crystal  space group  case  method  result
EuGe2-type calcium disilicide  P-3m1, No. 164  -  GGA-PBEsol  DOS near E_F (about ±0.2 eV) 0.199 states/eV per atom; mean carrier speed at the Fermi energy 6.473 10⁵ m/s; unscreened plasma energy averaged over polarisation directions 3.373 eV; in-plane Drude plasma frequency 3.667 eV; c-axis Drude plasma frequency 2.693 eV; orientationally averaged ρλ figure of merit 30.50 10⁻¹⁶ Ω m²
Ta2CoNi  Pmmm, No. 47  on the lattice of W2CoNi  GGA-PBE  DOS near E_F (about ±0.2 eV) 0.825 states/eV per atom; mean carrier speed at the Fermi energy 4.360 10⁵ m/s